DFT results

| formula | space group | theory | enthalpy of formation [eV per atom] | experimental value |
|---|---|---|---|---|
| potassium monoxide | Pnma, no. 62 | DFT (r2SCAN) | -1.14 | K2O (cubic, Fm-3m): formation enthalpy -363 kJ/mol |
| CaLaAg4 | Imm2 | PET-OMat-S (machine-learned potential) | -0.31 | - |
| Y6CrIn2N3 | C2/m, no. 12 | DFT (r2SCAN) | -1.04 | - |
| CuHg2AlS4 | I-4, no. 82 | DFT-PBEsol | -0.52 | - |